When tetragonal LaCu2GeSi (I4mm) is calculated with r2SCAN meta-GGA, the electronic density of states near the Fermi level (within about 0.4 eV) is 0.270 states/eV per atom.
When a (101)-oriented surface of tetragonal Zr5Fe4Rh (P4/mmm) (thickness t = 6.2 Å) is calculated with PBEsol+DMFT, the maximum PM-phase persistent d-shell moment is 2.060 Bohr magnetons and the maximum equal-time d-shell moment is 2.444 Bohr magnetons.
We ran r2SCAN+D3(BJ)-ATM on N at the O position in tetragonal MgCdZn2O4 (I-4) (1 of 16 replaced) (remark: doubtful: it includes the strain energy of another functional's geometry) and found that its substitution energy E_sub is 4.93 eV.
When rhombohedral TiNb5C3 (R3) is calculated with GGA-PBEsol, the electronic density of states near the Fermi level (within about 0.4 eV) is 0.612 states/eV per atom.
We ran PET-OMat-S (machine-learned potential) on monoclinic ZnIn2Se3S (Cm) and found that its transverse sound velocity v_t of the polycrystalline aggregate is 1.994 km/s and its Debye temperature from elastic constants is 219.0 K.
When Mo at the Ta position in tetragonal TaV5Rh2 (P-4m2) (1 of 4 replaced) is calculated with SOGGA11, the electronic density of states near the Fermi level (within about 0.4 eV) is 1.009 states/eV per atom.
We ran HSE06 hybrid DFT on a (001)-oriented surface of monoclinic SrOsO3 (C2/m) (thickness t = 4.1 Å) (remark: doubtful: it includes the strain energy of another functional's geometry) and found that its specific surface energy is 0.85 J m-2.
We ran r2SCAN meta-GGA on Mo at the Hg position in cinnabar-type mercury telluride (1 of 12 replaced) (remark: doubtful: the moment doesn't fit the electron count, so bands are partly filled on this k-mesh) and found that its total magnetic moment per cell is 2.231 Bohr magnetons and its maximum atom-resolved spin moment is 2.131 Bohr magnetons.
When a neutral native Sn interstitial in monoclinic Hf2SnSe5Te (Cm) (cell size N_atoms = 27) is calculated with r2SCAN+D3(BJ), the largest displacement of a host atom is 0.384 Å.
We ran TASK on a sheet of As2O3 and found that its EA is 1.24 eV.
When a (001)-oriented surface of cubic AuZn (P2_13) (thickness t = 5.0 Å) is calculated with r2SCAN meta-GGA, the work function is 4.63 eV.
When Ag2InGaSe2Te2 (C2) is calculated with HSE06 hybrid DFT, the atomic volume is 29.5 Å³ per atom.
We ran GGA-PBEsol on the (110) surface of NbPdGa (I4mm) (10.2 Å film) and found that its electronic density of states near the Fermi level (within about 0.2 eV) is 0.593 states/eV per atom.
We ran r2SCAN meta-GGA on the (100) surface of La3PAs2 (Immm) (8.6 Å film) and found that its ionization energy is 3.55 eV.
We ran EV93 on a neutral S-on-Te antisite (site 2 of 5) in trigonal MgCd5STe5 (P3m1) (cell size N_atoms = 36) and found that its theoretical maximum gap around the Fermi energy is 1.222 eV and its theoretical E_LUMO − E_HOMO is 1.222 eV.
We ran HSE06 hybrid DFT on a neutral Ag-on-Sc antisite (next to 7 Ag, 1 Ir and 6 Sc) in Sc6IrAg5 (Immm) (24-atom cell) and found that its electronic density of states near the Fermi level (within about 0.4 eV) is 0.531 states/eV per atom.